AlN, (v$_{Al}$ + Si$_{Al}$) complex, charge -1, spin 1/2, about C1 symmetry, nucleus: N with 3 Al at 1.87 to 1.88 Å, with the most spin by r²SCAN on HSE06 geometries (remark: in a test radical the isotropic part was over 25% off the all-electron value) => isotropic ¹⁴N hyperfine coupling a 50.0 MHz, axial ¹⁴N hyperfine coupling b (A∥ = a + 2b) 35.4 MHz